Pca2_1 Hf$_{0.5}$Zr$_{0.5}$O$_{2}$:(La,Si) with 6.25% La and 3.12% Si on the cation sublattice and 1.56% charge-compensating V_O on the O sublattice, relaxed lattice parameters and positions (zero stress), one Zr$_{15}$Hf$_{14}$La$_{2}$SiO$_{63}$ SQS, no configurational averaging by DFT-PBEsol (remark: not checked against measurements) → calculated electronic band gap (counting any defect levels) 3.81 eV